Computed values

tetragonal GaZn2AgS4 (I-4) by r2SCAN+rVV10 => net moment 0.0 μB per atom
trigonal BiSCl (bismuth sulfochloride) (P-3m1) by r2SCAN+rVV10 => density 5.46 g/cm³, energy above competing phases 54 meV/atom, cohesive energy 3.09 eV/atom [experiment: BiSCl (Pnma): density 6.04 g/cm³ (298 K, X-ray)]
hexagonal NaRbO2 (P63/mmc) by r²SCAN => energy of formation -1.1 eV per atom
orthorhombic LiI·H2O (Cmcm) by r²SCAN => volume 16 Å³ per atom
hexagonal PbRh2Te (P-6m2) by r²SCAN => net moment 0.0 μB per atom
monoclinic TaCuTe2 (P21/m) by r2SCAN+rVV10 => volume 22 Å³ per atom
2H-aluminum phosphide by HSE06+D3 => volume 20 Å³ per atom
Si doped with B at 1×10¹⁷ cm⁻³ under −0.55% strain by VASP (PBEsol) => binding energy 36.0 meV, rms radius 2.99 nm, freeze-out temperature 145 K